Computed values

crystal & space group & system & method & result \\
\hline
LaMgZn & No. 157 & - & DFT-PBEsol & density of states N(E) averaged over approximately E$_{F}$ ± 0.4 eV 0.843 states/eV per atom \\
N$_{2}$WZn & No. 186 & - & DFT (r2SCAN) & density of states N(E) averaged over approximately E$_{F}$ ± 0.4 eV 0.040 states/eV per atom \\
Co$_{3}$Ir$_{3}$MoNb & No. 38 & - & DFT-PBEsol & density of states N(E) averaged over approximately E$_{F}$ ± 0.4 eV 0.820 states/eV per atom; spin polarization P close to the Fermi level 1.45 %; maximum atom-resolved spin moment 0.228 μ_B; excess enthalpy over a mechanical mixture of P$\bar{6}$m2 Mo$_{2}$Ir$_{3}$Co$_{3}$ and P$\bar{6}$m2 Nb$_{2}$Ir$_{3}$Co$_{3}$ 2.673 meV/atom \\
AuPd$_{3}$Sb$_{6}$Sn$_{2}$ & No. 148 & Ag$_\text{Pd}$ defect, substitution level 1/6 & DFT-PBEsol & density of states N(E) averaged over approximately E$_{F}$ ± 0.4 eV 0.448 states/eV per atom \\